a C dangling bond (backed by three C) near the interface of SiO2 on diamond(111), 0.9 Å into the diamond from interface 1
functional: TASK
remark: one site in one model; one charge is only metastable; the same calculation in HSE06 failed its lab check on Si and SiC
transition level above valence band of diamond (+1/0): -0.61 eV